* trigonal Ba$_2$SrS$_3$ [P$\bar{3}$m1]: PET-MAD-S 1.6+D3(BJ) (machine-learned potential) bulk modulus B$_0$ 49 GPa
* monoclinic Ga$_4$Al$_3$N$_5$AsP [Cm]: PET-MAD-S 1.6 (machine-learned potential) bulk modulus B$_0$ 139 GPa
* tetragonal TiSe [P4/mmm]: r²SCAN bulk modulus B$_0$ 124 GPa
* orthorhombic TiZr$_2$Pt [Ama2]: PET-OMAD-S (machine-learned potential) bulk modulus B$_0$ 135 GPa
* orthorhombic ordered Mg$_{0.2}$Zn$_{0.8}$S$_{0.8}$Se$_{0.2}$ [Imm2]: PET-OMat-S (machine-learned potential) bulk modulus B$_0$ 63 GPa
* trigonal ZrWS$_3$Te [P3m1]: vdW-DF2 bulk modulus B$_0$ 30 GPa
* monoclinic ordered Cs$_{0.2}$K$_{0.8}$H [C2/m]: PBEsol bulk modulus B$_0$ 13 GPa
* trigonal Sc$_6$O [P$\bar{3}$1m]: PBEsol bulk modulus B$_0$ 72 GPa